DFT results

Crystal & System & Method & Remark & Result \\
\hline
a free-standing (-111) film of 6 cation layers cut from monoclinic (P21/c) HfO2 & bare, doped with 1 Ti for Hf per 44 Å² cell, dopants in the middle layers & one-shot HSE06 on r2SCAN+rVV10 orbitals and geometries & not checked against measurements & E$_{sol}$ (from rutile TiO$_2$, releasing m-HfO$_2$) 0.372 eV per Ti \\
unsupported (-111) nanosheet comprising 6 cationic layers of m-ZrO$_2$ (P21/c) & bare, doped with 1 Ti for Zr per 44 Å² cell, dopants in the middle layers & PBEsol on r2SCAN+rVV10 geometries & not checked against measurements & E$_{sol}$ (from rutile TiO$_2$, releasing m-ZrO$_2$) 0.349 eV per Ti; absolute difference in vacuum-level step between the doped and undoped films 0.08 eV \\